First-principles data

hcp Ru Σ7 (0001) twist grain boundary containing H, one impurity atom per 1.33 nm² | DFT-r2SCAN (remark: this method missed its lab check) | segregation energy at the most stable site, relative to an interstitial site in bulk Ru (negative = favorable segregation): -0.21 eV
O at the coincidence interface of Ru(0001) with β-Si₃N₄(0001), solute occupying the most open Ru site, one per 1.58 nm², surface cells matched 25:3, rotated by 30°, Si₃N₄ strained 2.6% and 2.6% | DFT-r2SCAN (remark: not checked against measurements; an idealized interface, with no sites tried inside the Si3N4; the solute relaxes over 1 Å off that site) | ΔE_seg from a bulk Ru interstitial site (negative = attractive): -1.53 eV
H at the coincidence interface of Ru(0001) with N-terminated TiN(111), one solute atom per 1.01 nm², matched at 16:13 surface cells, rotated by 13.9°, TiN strained by 0.3% and 0.3% | DFT-r2SCAN (remark: not checked against measurements; an idealized interface, with no sites tried inside the TiN) | segregation energy at the most stable site, relative to an interstitial site in bulk Ru (negative = favorable segregation): 0.09 eV
C at the coincidence-site interface formed by Ru(0001) and low (α) quartz SiO₂(0001) with O termination, Γ = 1/0.82 atoms/nm², 13:4 interface supercell, twisted by 13.9°, SiO₂ lattice strained -0.9% and -0.9% | RPBE (remark: not checked against measurements; an idealized interface, with no sites tried inside the SiO2) | segregation energy at the most stable site, relative to an interstitial site in bulk Ru (negative = favorable segregation): -0.99 eV
N at the coincidence interface of Ru(0001) with Si-terminated 3C-SiC(111), one solute atom per 0.76 nm², matched at 4:3 surface cells, rotated by 30°, SiC strained by 1.4% and 1.4% | DFT-r2SCAN (remark: not checked against measurements; an idealized interface, with no sites tried inside the SiC) | segregation energy at the most stable site, relative to an interstitial site in bulk Ru (negative = favorable segregation): -1.92 eV